When one Rh atom on a free-standing octahedral (1T) ZrS₂ monolayer missing one S atom from the upper face and a nearest S atom from the lower face is calculated with rev-vdW-DF2 on r2SCAN+rVV10 geometries (remark: the same calculation in r2SCAN+rVV10 missed its lab check; the empty opening is metastable), the binding energy (at its deepest site, against the free atom, positive if bound) is 6.28 eV, the energy relative to the free atom (at the transition state for passing through) is -5.26 eV, the energy relative to an adatom on the pristine sheet (at its deepest site) is -1.32 eV and the energy relative to an adatom on the pristine sheet (at the transition state for passing through) is -0.30 eV.

When an O atom (bonded to 1 In, 1 Ga and 2 Zn; 2.37 Å from the defect) at an O vacancy (charge 0; the missing O was bonded to 3 In and 1 Zn; nearest metals Zn at 1.6 Å, In at 1.9 Å, In at 2.5 Å, In at 2.9 Å and In at 3.1 Å) in amorphous oxide with a metal composition of In:Ga:Zn = 3:1:2 is calculated with LAK on r2SCAN geometries (remark: such values missed their lab check; a learned potential made the glass; it may ionize in a larger cell), the quadrupole coupling C_Q of ¹⁷O is 2.49 MHz.